compound  case  theory  remark  result
wurtzite GaN alloyed with Zn and Ti at 16.7% and 16.7% of the cation sites, respectively  film orientation (0001), 0% biaxial strain, Ga32Zn8Ti8N48 simulation cell, one quasi-random structure  r2SCAN+rVV10  the same calculation in HSE06 missed its lab check  calculated bandgap energy (counting any defect levels) 1.57 eV
wurtzite-structure AlN with 33.3% of its cation sites occupied by Sc  stress-free, one Al32Sc16N48 SQS, most favourable unconstrained ferroelectric reversal path identified in a cell of 48 f.u.  HSE06 on r2SCAN+rVV10 geometries  -  calculated bandgap energy (at the transition state) 4.05 eV
Al/Ta-codoped Hf0.5Zr0.5O2 in the antipolar Pbca phase, 12.5 cation% Al and 12.5 cation% Ta  cell and ions relaxed to zero stress, single Hf12Zr12Al4Ta4O64 SQS cell  DFT (PBEsol)  not checked against measurements  calculated bandgap energy (counting any defect levels) 3.43 eV
ZrO2 in the monoclinic P21/c phase with cation-site fractions of 6.25% La and 3.12% Ge and a compensating O-site vacancy fraction of 1.56%  cell and ions relaxed to zero stress, single Zr29La2GeO63 SQS cell  DFT (PBEsol)  not checked against measurements  calculated bandgap energy (counting any defect levels) 3.52 eV
a (111) superlattice of perovskite SrTiO3 and SrHfO3  2 and 2 cation planes in turn, stress-free, space group Pc  DD-PBE0 on r2SCAN+rVV10 geometries  not checked against measurements  calculated bandgap energy 4.37 eV
polar orthorhombic (Pca21) ZrO2 with Ca on 3.12% of the cation sites and compensating vacancies on 1.56% of the O sites  clamped to the polar phase's (001) plane at 0% biaxial strain, in its own lowest orientation, one quasi-random Zr31CaO63 cell  DFT (PBEsol)  not checked against measurements  calculated bandgap energy (counting any defect levels) 3.49 eV
polar o-ZrO2 with 6.25% of the cations replaced by Gd and 1.56% of the O sites left vacant as compensation  film orientation (001), -2% biaxial strain, Zr30Gd2O63 simulation cell, one quasi-random structure  DFT-LDA  not checked against measurements; the polar phase is strongly distorted; 4f levels left out  calculated bandgap energy (counting any defect levels) 3.74 eV
Sc- and F-doped o-ZrO2 (Pca2₁), Sc on 12.5% of cation sites and F on 6.25% of anion sites  zero pressure, single Zr28Sc4O60F4 SQS realization, uniform (no nucleation or domain walls) switching via Pbcm with through-plane O displacement past the cations  HSE06 on r2SCAN+rVV10 geometries  -  calculated bandgap energy (at the transition state) 5.49 eV